Calculated properties

Compound	Space group	Functional	Calculated onset above band gap [eV]	Onset of direct absorption at 10 per μm [eV]	Direct absorption at 589 nm [per μm]	Efficiency of an ideal solar cell 0.5 μm thick by direct absorption [%]
Y2BiNpO8	Cmmm	r2SCAN shifted to the HSE06 gap	0.05	1.32	0.00	21.4
RbKPtSe2	#44	r2SCAN+rVV10 shifted to the HSE06 gap	0.69	3.20	0.00	5.6
Rb2KWCl8	#2	r2SCAN+U+rVV10 shifted to the HSE06 gap	0.18	2.78	2.7	26.7
Pa(SO4)2Br	#164	r2SCAN shifted to the HSE06 gap	0.06	2.82	0.00	8.8
SrCd2Sb2	P-3m1	r2SCAN+rVV10 shifted to the HSE06 gap	0.21	1.92	14	17.8
Pb2RuF8	#12	r2SCAN shifted to the HSE06 gap	1.38	5.88	0.00	1.9
Ba3CaLa2Cu6O13	#8	r2SCAN shifted to the HSE06 gap	0.16	3.15	0.00	9.4
Ba2HTeF	#119	r2SCAN+rVV10 shifted to the HSE06 gap	0.34	3.73	0.00	5.0
Sr2GeTe4	#40	r2SCAN+rVV10 shifted to the HSE06 gap	0.84	2.33	1.6	13.5
Fe2VSe4	#8	r2SCAN shifted to the HSE06 gap	0.04	0.96	42	23.6
bismuth sulfoiodide	#11	r2SCAN shifted to the HSE06 gap+SOC	0.21	1.89	18	25.8
V4O3F9	#1	r2SCAN+U shifted to the HSE06 gap	0.27	2.81	0.00	10.8
SbPoCl	#156	r2SCAN+rVV10 shifted to the HSE06 gap	0.51	1.94	15	20.7
C5H5CuN6O	#14	r2SCAN+rVV10 shifted to the HSE06 gap	0.08	3.05	3.1	30.4
MnRhVSe4	#1	r2SCAN shifted to the HSE06 gap	0.03	1.21	35	30.0
YMoN3	#11	r2SCAN shifted to the HSE06 gap	0.15	2.69	1.5	20.8